Q: What does r2SCAN+U give for Ni5SiO7 (No. 160)?
A: The crystallographic density D_x is 5.90 g/cm^3 and the energy above the convex hull of competing phases is 27 meV atom⁻¹.

Q: What does DFT (r2SCAN) give for GdHf16V(CN2)9N18 (No. 156)?
A: The crystallographic density D_x is 7.83 g/cm^3, the energy above the convex hull of competing phases is 22 meV atom⁻¹ and the cohesion energy is 6.82 eV per atom.

Task: estimate the DFT (r2SCAN) result for KTi9NbGa26O5 (No. 107).
Answer: crystallographic density D_x 6.55 g/cm^3, energy above the convex hull of competing phases 76 meV atom⁻¹, cohesion energy 4.11 eV per atom and total density of states (TDOS) at E_F 0.27 per eV per atom

Q: What does DFT (r2SCAN) give for the gallium oxide Ga2O3 (No. 169)?
A: The crystallographic density D_x is 4.65 g/cm^3, the energy above the convex hull of competing phases is 112 meV atom⁻¹ and the cohesion energy is 4.82 eV per atom.
When Ga2O3 (corundum, R-3c) is measured, the density is 6.44 g/cm³ (calculated from unit cell). When Ga2O3 (β, monoclinic, C2/m) is measured, the cohesive energy is 4.9031 eV per atom (0 K).

Task: estimate the DFT (r2SCAN) result for the barium bismuth oxide BaBiO3 (No. 146).
Answer: crystallographic density D_x 7.21 g/cm^3, energy above the convex hull of competing phases 91 meV atom⁻¹ and cohesion energy 4.47 eV per atom
In experiments on BaBiO3 (orthorhombic), the density is 7.88 g/cm³.

Task: estimate the DFT (r2SCAN) result for the scandium oxide Sc4O5 (No. 87) (NSP calculation).
Answer: crystallographic density D_x 4.13 g/cm^3, cohesion energy 6.85 eV per atom and total density of states (TDOS) at E_F 0.326 per eV per atom

Q: What does DFT (r2SCAN) give for the Ru-Pd-Zn compound RuPdZn6 (No. 225)?
A: The crystallographic density D_x is 9.14 g/cm^3, the energy above the convex hull of competing phases is 3 meV atom⁻¹, the cohesion energy is 2.68 eV per atom and the total density of states (TDOS) at E_F is 0.44 per eV per atom.

Task: estimate the DFT (r2SCAN) result for the nickel gold oxide Ni9Au2O13 (No. 10).
Answer: crystallographic density D_x 7.12 g/cm^3, energy above the convex hull of competing phases 86 meV atom⁻¹, cohesion energy 4.50 eV per atom and total density of states (TDOS) at E_F 0.19 per eV per atom

Task: estimate the DFT (r2SCAN) result for Y6Ni3Rh3Bi4Sb2 (No. 25).
Answer: crystallographic density D_x 8.41 g/cm^3, energy above the convex hull of competing phases 23 meV atom⁻¹, cohesion energy 4.71 eV per atom and total density of states (TDOS) at E_F 0.73 per eV per atom

Q: What does HSEsol give for AgCu11Cd6Ge5PoTe24 (No. 1)?
A: The crystallographic density D_x is 6.18 g/cm^3 and the energy above the convex hull of competing phases is 20 meV atom⁻¹.

Q: What does DFT (r2SCAN) give for SrGa2O4 (I-4)?
A: The crystallographic density D_x is 4.60 g/cm^3, the energy above the convex hull of competing phases is 68 meV atom⁻¹ and the cohesion energy is 5.08 eV per atom.

Q: What does DFT (r2SCAN) give for Ag2Pt2O7 (Fd-3m)?
A: The crystallographic density D_x is 9.39 g/cm^3, the energy above the convex hull of competing phases is 12 meV atom⁻¹, the cohesion energy is 3.77 eV per atom and the total density of states (TDOS) at E_F is 0.28 per eV per atom.

Task: estimate the rev-vdW-DF2 result for WBSe3 (P-3m1).
Answer: crystallographic density D_x 7.61 g/cm^3 and energy above the convex hull of competing phases 6 meV atom⁻¹

Task: estimate the r2SCAN+rVV10 result for La2SbTe (P4/mmm).
Answer: crystallographic density D_x 6.40 g/cm^3, energy above the convex hull of competing phases 0 meV atom⁻¹, cohesion energy 5.16 eV per atom and total density of states (TDOS) at E_F 0.41 per eV per atom

Q: What does r2SCAN+rVV10 give for Ba2BiI (C2/c)?
A: The crystallographic density D_x is 5.54 g/cm^3, the energy above the convex hull of competing phases is -19 meV atom⁻¹ and the cohesion energy is 3.70 eV per atom.

Task: estimate the DFT (r2SCAN) result for Rb5NaAl3O3(BO3)3 (P-6).
Answer: crystallographic density D_x 3.01 g/cm^3, energy above the convex hull of competing phases 98 meV atom⁻¹ and cohesion energy 5.35 eV per atom